Computed values

Within HSE06 on r2SCAN geometries, an O atom (bonded to 2 In, 1 Ga and 1 Zn; 3.56 Å from the defect) at interstitial H (charge -1; as H on metal; nearest metals Ga at 1.7 Å, Ga at 1.8 Å, Ga at 2.5 Å, In at 2.8 Å and Ga at 3.2 Å) in amorphous InGaZnO4 (cooled at 270 K/ps) (remark: such values missed their lab check; a learned potential made the glass; usually not the lowest form at this charge; includes a lasting rearrangement of the glass) is found to have a ¹⁷O quadrupole coupling constant (C_Q) of -3.42 MHz.